Relaxed structures from a DFT study of an As vacancy near the interface of Al2O3 on As-terminated GaAs(001)

They can include metastable forms and reference structures, such as a clean host or a free molecule. Learned potentials proposed many of the starting structures, and made any amorphous part.

A periodic cell (Al56As55Ga48H4O78, charge +2, net moment 1 μB), relaxed in r2SCAN:
241
Lattice="11.3358 0 0 0 11.3358 0 -0.0883 -0.3394 31.3893" pbc="T T T"
As 10.125 4.006 0.199
As 3.588 3.54 0.287
As 1.205 6.629 0.28
As 7.503 7.34 0.345
As 0.849 0.41 0.389
H 11.23 5.158 0.371
As 10.306 10.032 0.58
As 4.82 10.163 0.748
As 6.525 0.588 0.932
Ga 8.479 5.413 1.561
Ga 11.268 2.485 1.729
Ga 2.699 5.307 1.708
Ga 5.327 2.677 1.756
Ga 0.036 8.08 1.82
Ga 5.857 8.208 1.905
Ga 2.733 11.035 1.905
Ga 8.54 10.94 2.087
As 7.026 3.971 3.013
As 4.211 6.77 3.072
As 1.339 3.892 3.21
As 9.843 6.734 3.179
As 4.099 1.181 3.303
As 9.887 1.189 3.289
As 1.418 9.507 3.266
As 7.115 9.56 3.473
Ga 5.625 5.366 4.51
Ga 8.387 2.609 4.596
Ga 11.254 5.317 4.598
Ga 2.845 8.103 4.636
Ga 11.32 11.006 4.63
Ga 2.72 2.57 4.722
Ga 5.583 11.066 4.677
Ga 8.531 8.096 4.753
As 7.025 1.155 6.031
As 4.219 3.989 6.015
As 9.821 3.959 6.043
As 1.372 6.721 6.012
As 7.007 6.715 6.048
As 4.186 9.596 6.043
As 1.345 1.091 6.08
As 9.922 9.6 6.066
Ga 11.236 2.513 7.444
Ga 5.602 2.56 7.441
Ga -0.005 8.164 7.447
Ga 5.617 8.188 7.438
Ga 8.455 11.035 7.424
Ga 8.419 5.343 7.486
Ga 2.784 5.354 7.458
Ga 2.773 11.008 7.477
As 4.199 1.126 8.848
As 1.34 3.926 8.842
As 9.866 6.779 8.846
As 7.036 9.615 8.833
As 9.843 1.104 8.869
As 7.003 3.937 8.892
As 4.189 6.795 8.857
As 1.367 9.58 8.882
Ga 5.636 11.054 10.243
Ga 2.756 2.521 10.261
Ga 8.425 2.517 10.28
Ga 11.251 5.337 10.256
Ga 5.594 5.388 10.27
Ga 2.787 8.187 10.3
Ga 8.453 8.201 10.252
Ga 11.258 10.996 10.259
As 1.346 1.071 11.649
As 7.049 1.096 11.71
As 4.157 3.985 11.66
As 9.805 3.958 11.69
As 1.333 6.747 11.669
As 7.047 6.78 11.674
As 9.824 9.615 11.698
As 4.218 9.65 11.655
Ga 11.216 2.471 13.002
Ga 5.62 2.587 13.01
Ga 5.683 8.272 13.024
Ga 2.701 5.334 13.116
Ga 11.215 8.142 13.053
Ga 2.81 11.052 13.082
Ga 8.412 5.382 13.162
Ga 8.453 11.016 13.186
As 4.204 1.245 14.432
As 1.264 3.812 14.45
As 4.209 6.904 14.404
As 1.358 9.542 14.389
As 9.878 1.143 14.554
As 6.994 3.907 14.578
As 9.863 6.774 14.574
As 6.994 9.603 14.597
Ga 5.164 5.094 15.645
Ga 5.603 -0.138 15.85
Ga 0.164 11.103 15.813
Ga 11.102 5.105 15.891
Ga 2.776 8.238 15.893
Ga 2.731 2.516 15.951
Ga 8.449 2.502 16.073
Ga 8.366 8.106 16.08
As 1.831 6.141 16.952
As 9.966 9.722 17.063
As 3.701 10.229 17.131
As 1.875 0.628 17.388
As 3.626 4.428 17.379
As 7.043 1.003 17.474
As 9.792 3.885 17.503
H 6.016 2.102 17.758
H 1.429 6.412 18.381
Al 8.365 5.486 18.753
Al 10.113 9.836 19.442
Al 4.318 10.197 19.487
O 9.7 6.16 19.707
Al 6.555 7.169 19.744
O 5.131 8.647 19.928
O 10.963 8.321 19.981
O 8.5 10.174 20.023
O 5.384 0.238 20.09
O 2.294 7.466 20.233
O 2.644 10.293 20.164
Al 7.324 0.078 20.343
O 2.767 1.955 20.257
O 8.16 4.371 20.253
Al 1.529 0.555 20.421
O 5.489 3.199 20.424
Al 1.267 9.053 20.403
O 0.135 10.644 20.395
O 5.161 6.188 20.506
O 8.265 1.589 20.554
Al 4.48 1.732 20.587
O 0.291 1.945 20.579
O 0.372 4.633 20.587
Al 4.019 7.518 20.698
Al 7.252 3.048 20.838
O 2.859 4.644 20.787
Al 1.582 5.896 20.786
Al 1.55 3.255 20.918
Al 9.895 4.767 20.89
O 7.782 7.773 20.889
Al 9.638 7.44 20.958
Al 4.601 4.64 21.156
Al 10.014 1.657 21.272
Al 7.901 9.173 22.003
O 9.726 3.256 22.058
O 7.275 10.868 22.135
O 9.8 6.051 22.177
O 9.663 8.919 22.173
O 1.124 9.05 22.176
O 1.798 0.591 22.285
O 4.429 1.645 22.355
O 3.812 7.695 22.44
Al 11.002 10.129 22.398
O 10.194 0.401 22.488
O 1.367 6.349 22.506
O 7.028 2.859 22.611
O 1.5 3.422 22.868
O 4.848 4.456 22.872
Al 3.424 0.352 23.039
Al 2.118 7.89 23.021
O 4.173 10.211 22.981
O 6.703 8.511 23.258
Al 4.954 8.773 23.311
Al 8.601 3.037 23.409
Al 5.463 2.575 23.457
Al 1.368 1.782 23.563
Al 1.333 5.034 23.69
Al 7.543 0.205 23.774
Al 9.558 5.913 23.888
O 8.671 1.525 24.237
O 11.26 10.34 24.199
O 6.036 0.901 24.377
O 8.517 4.485 24.363
Al 10.082 0.393 24.534
O 2.755 1.108 24.508
O 8.778 7.361 24.476
O -0.008 1.799 24.609
Al 4.613 5.013 24.6
O 11.121 5.341 24.641
O 2.78 5.569 24.591
O 8.693 10.385 24.568
O 2.082 8.447 24.685
Al 6.735 7.627 24.88
O 4.986 3.282 24.973
O 6.295 5.891 25.036
O 4.926 8.19 24.979
Al 9.13 8.856 25.36
Al 0.804 9.491 25.406
Al 7.517 4.848 25.829
Al 3.493 8.975 25.837
Al 5.632 0.334 26.009
O 4.269 10.566 25.963
Al 2.875 0.513 26.193
O 7.59 8.481 26.297
O 10.746 8.731 26.299
Al 0.013 1.966 26.379
Al 2.749 6.011 26.375
O 1.934 10.31 26.418
O 10.328 0.506 26.511
O 4.157 5.004 26.503
Al 10.838 5.108 26.453
O 8.999 5.572 26.622
Al 4.749 3.355 26.741
O 1.723 1.835 26.844
O 7.013 0.031 26.939
O 4.479 1.486 26.856
O 10.647 3.451 26.966
O 6.584 3.806 26.981
O 1.145 5.6 26.958
O 3.175 7.652 26.993
Al 7.733 8.365 28.023
Al 11.133 8.669 28.114
Al 10.341 0.305 28.279
O 3.772 3.121 28.445
Al 8.844 5.604 28.398
O 7.449 6.698 28.535
Al 1.761 2.344 28.582
O 9.428 8.589 28.638
Al 6.956 0.1 28.654
Al 6.84 3.535 28.742
O 10.561 5.486 28.672
O 1.046 7.595 28.697
O 0.204 10.329 28.679
Al 4.462 1.364 28.756
O 11.193 1.766 28.762
Al 2.967 7.681 28.784
O 8.533 3.947 28.918
Al 1.06 5.718 28.879
O 5.155 -0.272 29
O 6.258 1.899 29.016
Al 10.57 3.525 28.95
O 8.817 0.015 29.137
O 2.678 0.869 29.1
O 1.079 3.88 29.127
O 2.917 5.87 29.093
O 7.133 9.514 29.245
O 4.854 7.766 29.311
O 5.688 4.822 29.42
O 2.945 9.407 29.392
Al 3.919 4.467 29.643
Al 1.759 10.727 29.564
Al 4.757 9.523 29.749
Al 6.11 6.54 29.763
Al 8.823 9.722 29.965
H 6.814 0.405 30.864

A periodic cell (Al56As55Ga48H4O78, charge +3), relaxed in r2SCAN:
241
Lattice="11.3358 0 0 0 11.3358 0 -0.0883 -0.3394 31.3893" pbc="T T T"
As 10.142 4.048 0.248
As 3.584 3.543 0.295
As 1.1 6.532 0.327
As 0.848 0.409 0.391
As 7.5 7.346 0.351
H 11.289 5.263 0.515
As 10.3 10.037 0.584
As 4.816 10.167 0.743
As 6.52 0.592 0.934
Ga 8.458 5.441 1.591
Ga 11.278 2.476 1.739
Ga 2.702 5.283 1.733
Ga 5.32 2.674 1.757
Ga -0.003 8.089 1.84
Ga 5.85 8.219 1.9
Ga 2.733 11.039 1.906
Ga 8.531 10.946 2.088
As 7.018 3.968 3.023
As 4.197 6.784 3.074
As 1.33 3.889 3.24
As 9.824 6.742 3.218
As 4.093 1.184 3.312
As 9.874 1.197 3.297
As 1.417 9.506 3.268
As 7.105 9.566 3.477
Ga 5.611 5.369 4.511
Ga 8.381 2.62 4.608
Ga 11.245 5.323 4.62
Ga 2.835 8.104 4.647
Ga 11.312 11.011 4.629
Ga 2.718 2.564 4.739
Ga 5.576 11.071 4.682
Ga 8.51 8.115 4.777
As 7.016 1.163 6.035
As 4.211 3.998 6.021
As 1.363 6.73 6.024
As 4.175 9.604 6.047
As 1.332 1.091 6.086
As 9.81 3.966 6.055
As 6.985 6.723 6.051
As 9.91 9.62 6.075
Ga 5.594 2.568 7.445
Ga -0.013 8.181 7.449
Ga 5.603 8.196 7.446
Ga 8.445 11.055 7.437
Ga 11.228 2.519 7.452
Ga 2.775 5.36 7.468
Ga 8.404 5.355 7.489
Ga 2.764 11.015 7.482
As 4.188 1.137 8.845
As 1.329 3.934 8.843
As 9.85 6.801 8.834
As 7.02 9.63 8.832
As 9.833 1.122 8.878
As 6.992 3.949 8.889
As 4.174 6.806 8.861
As 1.355 9.596 8.882
Ga 11.236 5.358 10.242
Ga 8.448 8.224 10.245
Ga 5.617 11.063 10.246
Ga 2.748 2.53 10.263
Ga 8.419 2.543 10.285
Ga 5.58 5.393 10.268
Ga 2.775 8.205 10.299
Ga 11.253 11.013 10.262
As 1.335 1.09 11.648
As 7.032 1.119 11.695
As 4.144 3.997 11.658
As 9.79 4.002 11.684
As 1.323 6.759 11.654
As 7.034 6.802 11.652
As 9.816 9.634 11.692
As 4.191 9.671 11.658
Ga 11.2 2.505 12.979
Ga 5.605 2.6 13.012
Ga 11.231 8.166 13.035
Ga 5.656 8.268 12.997
Ga 2.69 5.351 13.115
Ga 2.775 11.061 13.102
Ga 8.374 5.412 13.159
Ga 8.457 11.077 13.162
As 4.197 1.245 14.424
As 1.258 3.824 14.438
As 4.199 6.912 14.4
As 1.326 9.555 14.421
As 9.902 1.174 14.529
As 6.963 9.631 14.546
As 6.984 3.924 14.568
As 9.886 6.77 14.573
Ga 5.147 5.089 15.636
Ga 8.788 8.576 15.772
Ga 5.614 -0.103 15.867
Ga 2.719 2.51 15.944
Ga 11.133 5.101 15.929
Ga 2.775 8.25 15.894
Ga 0.101 11.066 15.875
Ga 8.438 2.496 16.051
As 1.845 6.149 16.956
As 3.706 10.235 17.123
As 9.551 10.304 17.18
As 1.865 0.622 17.381
As 3.628 4.416 17.375
As 6.961 1.121 17.494
As 9.797 3.86 17.486
H 5.853 2.199 17.623
H 1.438 6.416 18.383
Al 8.388 5.441 18.765
Al 10.077 9.811 19.44
Al 4.311 10.177 19.485
O 9.724 6.118 19.706
Al 6.564 7.144 19.737
O 10.947 8.302 19.944
O 5.131 8.628 19.918
O 5.376 0.21 20.104
O 8.452 10.108 20.123
O 2.631 10.268 20.147
O 2.295 7.44 20.222
O 2.769 1.927 20.253
O 8.169 4.342 20.252
Al 7.3 0.063 20.389
Al 1.524 0.525 20.423
O 5.496 3.176 20.424
Al 1.251 9.026 20.386
O 0.115 10.619 20.405
O 5.17 6.163 20.486
O 8.273 1.558 20.559
Al 4.48 1.713 20.587
O 0.295 1.919 20.582
O 0.387 4.603 20.584
Al 4.022 7.492 20.681
Al 7.258 3.02 20.837
O 2.872 4.619 20.779
Al 1.594 5.868 20.781
Al 1.561 3.227 20.912
Al 9.913 4.733 20.895
O 7.794 7.713 20.886
Al 9.648 7.404 20.954
Al 4.614 4.619 21.151
Al 10.02 1.627 21.276
Al 7.919 9.178 21.935
O 9.735 3.229 22.058
O 9.82 6.021 22.174
O 9.674 8.883 22.171
O 1.125 9.02 22.161
O 7.254 10.865 22.168
O 1.807 0.566 22.285
O 4.434 1.629 22.357
O 3.826 7.674 22.424
Al 11.005 10.101 22.39
O 10.194 0.375 22.496
O 1.384 6.329 22.498
O 7.036 2.841 22.61
O 1.514 3.4 22.862
O 4.86 4.441 22.868
Al 3.432 0.333 23.041
Al 2.133 7.875 23.007
O 4.165 10.183 22.998
O 6.725 8.495 23.229
Al 4.978 8.753 23.289
Al 8.608 3.016 23.409
Al 5.472 2.557 23.459
Al 1.379 1.762 23.554
Al 1.35 5.012 23.675
Al 7.546 0.185 23.797
Al 9.571 5.893 23.88
O 8.678 1.51 24.247
O -0.067 10.315 24.194
O 6.038 0.892 24.388
O 8.533 4.466 24.364
Al 10.09 0.373 24.52
O 2.762 1.093 24.509
O 8.792 7.336 24.479
O 0.001 1.781 24.598
Al 4.633 5.003 24.591
O 11.138 5.32 24.631
O 2.795 5.549 24.581
O 8.707 10.372 24.583
O 2.098 8.427 24.677
Al 6.761 7.614 24.853
O 5.007 3.277 24.976
O 6.31 5.879 25.03
O 4.948 8.176 24.963
Al 9.148 8.838 25.352
Al 0.819 9.47 25.397
Al 7.531 4.837 25.823
Al 3.517 8.956 25.816
Al 5.635 0.324 26.014
O 4.275 10.552 25.978
Al 2.877 0.494 26.191
Al 2.758 6.004 26.35
O 7.605 8.463 26.29
O 10.763 8.71 26.299
Al 0.026 1.954 26.358
Al 10.853 5.094 26.43
O 1.934 10.295 26.419
O 10.342 0.505 26.521
O 4.161 4.995 26.51
O 9.019 5.549 26.627
Al 4.762 3.35 26.74
O 7.02 0.021 26.939
O 4.485 1.48 26.861
O 1.727 1.816 26.854
O 10.676 3.442 26.968
O 6.599 3.805 26.99
O 1.156 5.598 26.954
O 3.186 7.639 26.984
Al 7.748 8.355 28.013
Al 11.148 8.666 28.108
Al 10.352 0.31 28.284
Al 8.86 5.59 28.399
O 3.78 3.114 28.455
O 7.47 6.687 28.542
Al 6.968 0.095 28.65
Al 1.77 2.335 28.587
O 9.442 8.583 28.637
Al 6.856 3.525 28.745
O 10.575 5.475 28.691
O 1.058 7.589 28.71
O 0.211 10.326 28.688
Al 4.473 1.357 28.752
O 11.195 1.767 28.802
Al 2.982 7.677 28.77
Al 10.593 3.527 28.93
O 8.556 3.93 28.939
Al 1.072 5.713 28.858
O 5.168 -0.277 29.004
O 6.269 1.893 29.022
O 8.825 0.013 29.142
O 2.689 0.864 29.114
O 1.096 3.879 29.13
O 2.919 5.878 29.136
O 7.144 9.502 29.243
O 4.869 7.76 29.306
O 5.701 4.814 29.431
O 2.956 9.396 29.398
Al 3.929 4.464 29.644
Al 1.771 10.72 29.556
Al 4.772 9.516 29.741
Al 6.122 6.533 29.755
Al 8.834 9.717 29.951
H 6.807 0.415 30.867

A periodic cell (Al56As55Ga48H4O78, charge -2, net moment 1 μB), relaxed in r2SCAN:
241
Lattice="11.3358 0 0 0 11.3358 0 -0.0883 -0.3394 31.3893" pbc="T T T"
As 9.663 3.437 0.06
As 3.673 3.538 0.273
As 1.128 6.533 0.265
As 7.525 7.219 0.303
As 1.107 0.497 0.417
H 0.07 5.473 0.521
As 10.271 10.036 0.49
As 4.925 10.13 0.729
As 6.61 0.585 0.913
Ga 8.592 5.236 1.395
Ga 11.27 2.468 1.565
Ga 5.429 2.67 1.742
Ga 2.731 5.283 1.687
Ga 11.329 8.13 1.732
Ga 5.941 8.157 1.871
Ga 2.878 11.061 1.876
Ga 8.611 10.901 2.04
As 7.119 3.944 3.018
As 1.36 3.841 3.146
As 4.272 6.734 3.053
As 9.887 6.67 3.096
As 1.493 9.491 3.184
As 9.988 1.14 3.254
As 4.222 1.166 3.313
As 7.186 9.52 3.45
Ga 5.696 5.318 4.489
Ga 11.317 5.294 4.538
Ga 8.484 2.541 4.561
Ga 2.89 8.084 4.588
Ga 0.065 10.96 4.584
Ga 2.77 2.539 4.671
Ga 8.61 8.03 4.696
Ga 5.677 11.023 4.678
As 7.128 1.103 6.035
As 4.285 3.938 5.998
As 9.91 3.916 6.02
As 1.448 6.677 5.99
As 7.092 6.668 6.034
As 4.26 9.548 6.03
As 10.008 9.537 6.035
As 1.429 1.039 6.059
Ga -0.008 2.468 7.424
Ga 5.687 2.51 7.427
Ga 2.87 5.315 7.442
Ga 0.081 8.119 7.431
Ga 5.712 8.146 7.422
Ga 8.557 10.975 7.418
Ga 8.51 5.289 7.474
Ga 2.861 10.967 7.468
As 1.439 3.873 8.836
As 4.303 6.738 8.848
As 9.957 6.734 8.842
As 7.133 9.563 8.841
As 9.95 1.048 8.868
As 4.299 1.071 8.854
As 7.103 3.872 8.894
As 1.462 9.528 8.881
Ga 0.018 5.293 10.247
Ga 8.528 2.446 10.302
Ga 2.858 2.469 10.269
Ga 5.71 5.335 10.282
Ga 2.916 8.142 10.288
Ga 8.555 8.152 10.274
Ga 0.02 10.938 10.278
Ga 5.739 11.004 10.269
As 1.476 6.689 11.64
As 1.452 1.015 11.662
As 4.281 3.919 11.674
As 9.906 3.926 11.685
As 7.15 6.734 11.702
As 4.33 9.59 11.683
As 9.929 9.559 11.733
As 7.177 1.006 11.756
Ga -0.037 2.422 12.994
Ga 5.748 2.518 13.04
Ga 0.038 8.07 13.033
Ga 2.828 5.284 13.122
Ga 5.819 8.244 13.092
Ga 2.907 10.985 13.118
Ga 8.554 5.366 13.203
Ga 8.543 10.904 13.311
As 1.407 3.732 14.426
As 4.32 6.846 14.434
As 1.441 9.492 14.428
As 4.364 1.136 14.455
As 10.005 1.107 14.567
As 7.122 3.865 14.602
As 10.051 6.753 14.572
As 7.181 9.386 14.763
Ga 5.307 5.053 15.699
Ga 2.867 2.431 15.928
Ga 11.253 5.021 15.868
Ga 2.875 8.189 15.921
Ga 0.189 10.985 15.901
Ga 5.748 11.052 15.902
Ga 8.57 2.453 16.127
Ga 8.811 7.971 16.407
As 1.962 6.061 16.963
As 9.672 10.157 17.128
As 3.764 10.184 17.18
As 1.947 0.607 17.354
As 3.75 4.331 17.385
As 7.06 1.017 17.526
As 9.866 3.929 17.538
H 5.959 2.097 17.671
Al 8.596 6.028 18.091
H 1.561 6.314 18.399
Al 10.007 9.861 19.425
Al 4.18 10.296 19.58
O 9.578 6.171 19.668
Al 7.006 6.245 20.036
O 10.916 8.337 19.956
O 5.256 0.364 20.071
O 8.345 10.137 20.089
O 2.474 10.425 20.164
Al 7.205 0.157 20.27
O 2.634 2.022 20.304
O 2.284 7.516 20.256
O 4.943 8.937 20.291
Al 1.201 9.092 20.404
Al 1.392 0.611 20.458
O 8.15 1.701 20.533
O 5.375 3.237 20.481
O 5.191 6.149 20.535
O -0.011 10.685 20.453
Al 4.349 1.796 20.615
O 0.17 2 20.581
O 0.275 4.707 20.602
Al 4.079 7.536 20.698
O 2.766 4.692 20.8
O 7.792 4.71 20.779
Al 1.513 5.965 20.8
Al 7.119 3.134 20.948
Al 1.426 3.32 20.936
Al 9.746 4.839 20.88
O 7.782 7.625 20.91
Al 9.62 7.471 20.966
Al 4.492 4.668 21.206
Al 9.897 1.701 21.269
Al 7.793 9.21 21.784
O 9.599 3.302 22.033
O 9.569 8.976 22.125
O 7.161 10.935 22.091
O 9.837 6.105 22.177
O 1.045 9.086 22.174
O 1.657 0.643 22.322
O 4.311 1.629 22.383
Al 10.899 10.184 22.372
O 10.068 0.458 22.497
O 1.318 6.399 22.526
O 3.772 7.628 22.459
O 6.918 2.8 22.691
O 1.398 3.469 22.889
O 4.75 4.466 22.903
Al 2.088 7.949 23
Al 3.278 0.355 23.058
O 3.926 10.165 23.088
O 6.646 8.565 23.166
Al 4.898 8.799 23.214
Al 8.51 3.063 23.428
Al 5.362 2.507 23.513
Al 1.275 1.838 23.61
Al 7.475 0.22 23.733
Al 1.272 5.089 23.708
Al 9.524 5.948 23.877
O 11.166 10.369 24.183
O 8.581 1.557 24.27
O 5.948 0.864 24.385
O 8.469 4.529 24.354
O 8.722 7.394 24.437
O 2.672 1.146 24.528
Al 9.992 0.425 24.567
O 11.233 1.83 24.649
Al 4.555 5.029 24.612
O 2.718 5.575 24.624
O 8.618 10.425 24.57
O 11.069 5.38 24.662
O 2.015 8.477 24.679
Al 6.692 7.67 24.792
O 4.901 8.239 24.915
O 4.898 3.286 24.988
O 6.25 5.928 25.009
Al 9.075 8.889 25.326
Al 0.735 9.53 25.386
Al 7.48 4.91 25.83
Al 3.466 8.975 25.773
Al 5.562 0.321 26.027
O 4.183 10.574 26.019
Al 2.794 0.549 26.224
O 7.526 8.509 26.241
O 10.686 8.758 26.284
Al -0.075 1.988 26.438
Al 2.703 6.018 26.406
O 1.814 10.386 26.403
O 10.249 0.513 26.538
O 4.134 5.038 26.508
Al 10.792 5.126 26.483
O 8.969 5.633 26.616
O 1.663 1.91 26.823
Al 4.708 3.378 26.752
O 6.952 0.029 26.943
O 4.435 1.506 26.852
O 6.549 3.833 26.949
O 10.567 3.482 26.991
O 1.1 5.612 26.982
O 3.142 7.68 26.962
Al 7.664 8.391 27.965
Al 11.078 8.699 28.116
Al 10.288 0.294 28.315
O 3.735 3.155 28.43
Al 8.811 5.669 28.4
O 7.383 6.727 28.479
Al 1.694 2.362 28.572
O 9.353 8.602 28.597
Al 6.916 0.141 28.657
Al 4.422 1.4 28.75
O 11.164 1.769 28.725
Al 6.804 3.574 28.721
O 10.521 5.527 28.702
O 1.014 7.634 28.683
O 0.174 10.342 28.704
Al 2.942 7.717 28.759
O 8.467 4.03 28.892
Al 1.016 5.748 28.922
O 5.125 -0.22 29.03
O 2.647 0.882 28.999
O 6.224 1.938 28.979
O 8.746 -0.029 29.129
Al 10.51 3.545 29.082
O 2.886 5.898 29.055
O 1.037 3.895 29.154
O 7.014 9.491 29.205
O 4.817 7.764 29.291
O 5.641 4.848 29.361
O 2.954 9.431 29.379
Al 3.889 4.499 29.628
Al 1.76 10.752 29.573
Al 6.08 6.546 29.741
Al 4.797 9.528 29.723
Al 8.702 9.665 29.995
H 6.912 0.424 30.851

A periodic cell (Al56As55Ga48H4O78, charge -3), relaxed in r2SCAN:
241
Lattice="11.3358 0 0 0 11.3358 0 -0.0883 -0.3394 31.3893" pbc="T T T"
As 9.666 3.443 0.06
As 3.671 3.539 0.264
As 1.138 6.543 0.264
As 7.528 7.233 0.291
As 1.091 0.483 0.415
H 0.078 5.483 0.511
As 10.266 10.026 0.483
As 4.927 10.133 0.717
As 6.618 0.589 0.904
Ga 8.596 5.242 1.398
Ga 11.281 2.47 1.562
Ga 5.432 2.67 1.742
Ga 2.737 5.285 1.689
Ga 0.001 8.129 1.744
Ga 5.942 8.163 1.869
Ga 2.88 11.067 1.866
Ga 8.616 10.902 2.039
As 7.125 3.945 3.022
As 4.283 6.733 3.061
As 9.892 6.67 3.105
As 1.368 3.841 3.151
As 1.503 9.494 3.189
As 9.998 1.14 3.256
As 4.229 1.164 3.315
As 7.191 9.521 3.452
Ga 5.707 5.317 4.506
Ga 8.495 2.539 4.574
Ga -0.01 5.292 4.554
Ga 2.899 8.085 4.602
Ga 0.074 10.962 4.597
Ga 2.78 2.538 4.682
Ga 8.614 8.031 4.709
Ga 5.685 11.023 4.691
As 4.297 3.933 6.014
As 9.921 3.913 6.036
As 1.458 6.675 6.005
As 4.273 9.545 6.046
As 10.018 9.534 6.047
As 1.442 1.038 6.074
As 7.139 1.099 6.05
As 7.105 6.665 6.052
Ga 5.723 8.139 7.449
Ga 8.567 10.967 7.444
Ga 0.008 2.467 7.45
Ga 5.701 2.505 7.455
Ga 2.884 5.312 7.465
Ga 8.526 5.285 7.503
Ga 0.087 8.114 7.456
Ga 2.876 10.966 7.494
As 9.963 1.043 8.889
As 4.316 1.063 8.884
As 1.458 3.87 8.862
As 7.115 3.869 8.92
As 4.315 6.731 8.877
As 9.973 6.727 8.876
As 1.475 9.522 8.902
As 7.149 9.549 8.867
Ga 8.542 2.439 10.335
Ga 2.885 2.472 10.308
Ga 0.051 5.293 10.292
Ga 5.724 5.328 10.327
Ga 2.921 8.133 10.326
Ga 8.557 8.131 10.317
Ga 0.035 10.933 10.306
Ga 5.758 10.989 10.309
As 1.474 1.011 11.687
As 4.3 3.916 11.726
As 9.928 3.919 11.709
As 1.518 6.67 11.7
As 4.343 9.573 11.718
As 7.184 1.006 11.788
As 7.159 6.717 11.757
As 9.945 9.546 11.755
Ga -0.007 2.426 13.026
Ga 5.782 2.538 13.107
Ga 0.056 8.057 13.061
Ga 2.908 5.299 13.233
Ga 5.774 8.188 13.165
Ga 2.928 10.982 13.154
Ga 8.555 5.311 13.262
Ga 8.561 10.905 13.325
As 4.37 1.147 14.494
As 1.429 3.733 14.47
As 1.469 9.472 14.453
As 10.038 1.093 14.585
As 4.433 6.75 14.608
As 10.06 6.736 14.592
As 7.102 3.883 14.675
As 7.174 9.396 14.76
Ga 11.275 5.028 15.915
Ga 2.913 8.152 15.925
Ga 0.218 10.969 15.918
Ga 5.744 11.046 15.928
Ga 2.911 2.478 15.995
Ga 8.578 2.465 16.088
Ga 5.741 5.35 16.282
Ga 8.759 7.984 16.362
As 1.972 6.047 17.025
As 9.683 10.136 17.112
As 3.761 10.16 17.198
As 1.957 0.603 17.379
As 7.088 1.008 17.529
As 3.74 4.327 17.467
As 9.824 3.941 17.557
H 5.988 2.086 17.697
Al 8.511 6.038 17.993
H 1.474 6.31 18.438
Al 10.004 9.851 19.399
O 9.477 6.199 19.62
Al 4.177 10.296 19.584
Al 6.997 6.258 20.04
O 10.914 8.324 19.956
O 5.243 0.374 20.052
O 8.343 10.137 20.073
Al 7.201 0.166 20.205
O 2.477 10.433 20.178
O 2.616 2.041 20.294
O 2.287 7.544 20.252
O 4.945 8.96 20.345
Al 1.381 0.623 20.407
Al 1.196 9.105 20.394
O -0.019 10.682 20.43
O 8.139 1.709 20.513
O 0.152 2.011 20.549
O 5.356 3.241 20.465
O 5.181 6.159 20.525
Al 4.329 1.802 20.586
O 0.248 4.73 20.557
O 7.757 4.712 20.74
Al 4.073 7.547 20.699
O 2.738 4.713 20.8
Al 9.717 4.847 20.809
Al 1.491 5.989 20.752
Al 7.098 3.132 20.921
Al 1.402 3.339 20.896
Al 9.59 7.482 20.939
O 7.748 7.641 20.907
Al 9.881 1.714 21.239
Al 4.467 4.672 21.171
Al 7.775 9.234 21.762
O 9.578 3.317 21.999
O 9.807 6.105 22.129
O 9.55 8.985 22.109
O 7.146 10.954 22.059
O 1.031 9.1 22.166
O 1.631 0.652 22.294
Al 10.884 10.194 22.345
O 4.296 1.626 22.359
O 10.056 0.472 22.472
O 1.29 6.413 22.489
O 3.76 7.625 22.459
O 6.9 2.809 22.668
O 1.367 3.478 22.857
O 4.728 4.463 22.875
Al 3.248 0.362 23.027
Al 2.07 7.952 22.979
O 3.88 10.165 23.113
O 6.631 8.591 23.159
Al 4.88 8.813 23.195
Al 8.495 3.075 23.396
Al 5.339 2.519 23.484
Al 1.251 1.848 23.575
Al 7.457 0.235 23.701
Al 1.252 5.099 23.663
Al 9.507 5.957 23.831
O 8.567 1.571 24.244
O 11.143 10.375 24.162
O 8.454 4.541 24.328
O 5.935 0.875 24.364
O 8.713 7.399 24.413
Al 9.973 0.435 24.538
O 2.651 1.162 24.501
O 8.598 10.44 24.548
O 11.217 1.836 24.628
Al 4.535 5.036 24.582
O 11.05 5.388 24.622
O 2.694 5.579 24.593
O 1.988 8.464 24.664
Al 6.669 7.686 24.775
O 4.883 8.252 24.901
O 4.889 3.298 24.967
O 6.234 5.939 24.985
Al 9.062 8.9 25.295
Al 0.716 9.531 25.358
Al 3.443 8.993 25.749
Al 7.467 4.924 25.805
Al 5.551 0.334 26.007
O 4.173 10.586 26.011
Al 2.782 0.558 26.194
O 7.517 8.516 26.22
O 10.669 8.769 26.265
Al 11.246 1.995 26.413
Al 10.778 5.129 26.436
Al 2.68 6.034 26.371
O 1.808 10.387 26.364
O 10.234 0.524 26.523
O 4.11 5.05 26.479
O 8.961 5.637 26.6
Al 4.693 3.393 26.73
O 4.423 1.52 26.831
O 1.647 1.91 26.807
O 6.938 0.042 26.929
O 6.535 3.853 26.931
O 3.125 7.691 26.941
O 10.561 3.493 26.965
O 1.075 5.629 26.955
Al 7.657 8.399 27.944
Al 11.067 8.711 28.097
Al 10.275 0.304 28.3
O 3.729 3.168 28.411
Al 8.804 5.671 28.384
O 7.377 6.735 28.464
Al 6.905 0.147 28.642
Al 1.674 2.366 28.555
O 9.343 8.612 28.581
Al 4.411 1.412 28.73
O 11.148 1.781 28.715
Al 6.79 3.585 28.703
O 10.508 5.53 28.714
O 1 7.642 28.666
Al 2.931 7.725 28.738
O 0.168 10.355 28.685
O 8.456 4.032 28.877
Al 1.002 5.757 28.9
O 5.114 -0.208 29.02
O 2.635 0.893 28.985
O 6.213 1.949 28.96
O 2.871 5.905 29.035
O 8.736 -0.025 29.118
Al 10.501 3.558 29.082
O 1.03 3.904 29.134
O 7.001 9.499 29.182
O 5.631 4.86 29.348
O 4.807 7.771 29.275
O 2.944 9.44 29.362
Al 3.876 4.508 29.615
Al 1.752 10.763 29.567
Al 6.073 6.558 29.729
Al 4.787 9.536 29.709
Al 8.686 9.666 29.988
H 6.924 0.44 30.844
